Formula & Space group & Case & Theory & Remark & Result & measured \\
\hline
cubic Y4GaSe8 & No. 216 & - & r2SCAN+rVV10 & - & area-averaged γ of the equilibrium crystal shape (ECS) 0.45 J/m^2; particle flatness (Wulff model) 1; elongation of the equilibrium crystal habit 1; equilibrium crystal shape (ECS) sphericity Ψ 0.96; energy of formation for a particle 5 nanometres in size -1.561 eV per atom & - \\
tetragonal KSr3N8 & No. 123 & - & r2SCAN+rVV10 & - & area-averaged γ of the equilibrium crystal shape (ECS) 0.50 J/m^2; particle flatness (Wulff model) 1.02; elongation of the equilibrium crystal habit 1; energy of formation for a particle 5 nanometres in size -0.517 eV per atom & - \\
triclinic CsUV3O11 & No. 2 & - & DFT-r2SCAN & - & area-averaged γ of the equilibrium crystal shape (ECS) 0.27 J/m^2; percentage of total facet area from the dominant form in the equilibrium morphology 67 %; particle flatness (Wulff model) 3.48; elongation of the equilibrium crystal habit 1.14; equilibrium crystal shape (ECS) sphericity Ψ 0.67; energy of formation for a particle 5 nanometres in size -2.685 eV per atom & - \\
tetragonal potassium tetrasilicate (K2Si4O9) & No. 113 & - & r2SCAN+rVV10 & - & area-averaged γ of the equilibrium crystal shape (ECS) 0.22 J/m^2; percentage of total facet area from the dominant form in the equilibrium morphology 94 %; particle flatness (Wulff model) 1 & - \\
orthorhombic metallic silver (Ag) & No. 71 & - & r2SCAN+rVV10 & - & area-averaged γ of the equilibrium crystal shape (ECS) 1.03 J/m^2; percentage of total facet area from the dominant form in the equilibrium morphology 50 %; particle flatness (Wulff model) 1.03; elongation of the equilibrium crystal habit 1.28; energy of formation for a particle 5 nanometres in size 0.219 eV per atom & Ag (Fm-3m): mean surface energy = 1.14 J/m² (crystal-vapour) \\
cubic La4Ir3 & No. 220 & face: (1 0 0) & r2SCAN+rVV10 & - & area-averaged γ of the equilibrium crystal shape (ECS) 1.16 J/m^2; particle flatness (Wulff model) 1; elongation of the equilibrium crystal habit 1; equilibrium crystal shape (ECS) sphericity Ψ 0.97; energy of formation for a particle 5 nanometres in size -0.494 eV per atom; {100} Wulff area fraction 16 % & - \\
hexagonal barium ruthenium trioxide (BaRuO3) & No. 194 & - & DFT-r2SCAN & - & area-averaged γ of the equilibrium crystal shape (ECS) 0.72 J/m^2; percentage of total facet area from the dominant form in the equilibrium morphology 65 %; particle flatness (Wulff model) 1; elongation of the equilibrium crystal habit 2.35; equilibrium crystal shape (ECS) sphericity Ψ 0.85; energy of formation for a particle 5 nanometres in size -1.925 eV per atom & - \\
monoclinic rubidium calcium tantalate (RbCa2Ta3O10) & No. 14 & - & DFT-r2SCAN & - & area-averaged γ of the equilibrium crystal shape (ECS) 0.57 J/m^2; percentage of total facet area from the dominant form in the equilibrium morphology 64 %; particle flatness (Wulff model) 3.61; elongation of the equilibrium crystal habit 1; equilibrium crystal shape (ECS) sphericity Ψ 0.69; energy of formation for a particle 5 nanometres in size -3.095 eV per atom & - \\
tetragonal Ga3CrO6 & No. 115 & - & r2SCAN+U & with most of the surface rearranged & area-averaged γ of the equilibrium crystal shape (ECS) 0.89 J/m^2; percentage of total facet area from the dominant form in the equilibrium morphology 53 %; particle flatness (Wulff model) 1.79; elongation of the equilibrium crystal habit 1; equilibrium crystal shape (ECS) sphericity Ψ 0.77; energy of formation for a particle 5 nanometres in size -2.123 eV per atom & - \\
monoclinic LiZnGaSi3S3 & No. 12 & - & r2SCAN+rVV10 & - & area-averaged γ of the equilibrium crystal shape (ECS) 0.60 J/m^2; percentage of total facet area from the dominant form in the equilibrium morphology 60 %; particle flatness (Wulff model) 2.87; elongation of the equilibrium crystal habit 1.07; equilibrium crystal shape (ECS) sphericity Ψ 0.74; energy of formation for a particle 5 nanometres in size -0.586 eV per atom & - \\
TaSe2 & Pmma & - & r2SCAN+D4 & - & area-averaged γ of the equilibrium crystal shape (ECS) 0.28 J/m^2; percentage of total facet area from the dominant form in the equilibrium morphology 51 %; particle flatness (Wulff model) 1.62; elongation of the equilibrium crystal habit 2.22; equilibrium crystal shape (ECS) sphericity Ψ 0.73; energy of formation for a particle 5 nanometres in size -0.828 eV per atom & - \\
KVTeO5 & P21/c & - & r2SCAN+rVV10 & - & area-averaged γ of the equilibrium crystal shape (ECS) 0.50 J/m^2; percentage of total facet area from the dominant form in the equilibrium morphology 27 %; particle flatness (Wulff model) 1.08; elongation of the equilibrium crystal habit 1.44; equilibrium crystal shape (ECS) sphericity Ψ 0.91; energy of formation for a particle 5 nanometres in size -1.984 eV per atom & - \\